Calculated properties

BaAlSiH (P3m1) | PBEsol+D3(BJ) (remark: without LO-TO splitting) | maximum zone-center phonon frequency (no LO-TO splitting) 1254 cm^-1
rubidium sodium tantalum oxide RbNaTa2O6 (P4/mmm) | PBE | calculated lowest direct band-gap energy E_dir 2.296 eV
HfMoN2 (P-6m2), at 15 GPa | AM05 | atomic volume 10.2 Å³/atom
Nb2Pt3SSe9 (P3m1) | optB88-vdW | density of states N(E) averaged over approximately EF ± 0.4 eV 0.410 states/eV per atom
tantalum niobium nitride TaNbN2 (P-6) | PBE (remark: doubtful: it includes the strain energy of another functional's geometry) | ΔEf -1.18 eV per atom
HfZrGe2O8 (I-4), +1.6% biaxial strain in the (001) plane | PBEsol | calculated energy gap 3.60 eV
C2N3Ti5 (I4/mmm), +1% (110) biaxial strain | revTPSS | density of states N(E) averaged over approximately EF ± 0.2 eV 0.334 states/eV per atom
Br8Cl2Sr5 (P4/n) | PBEsol | calculated lowest direct band-gap energy E_dir 4.507 eV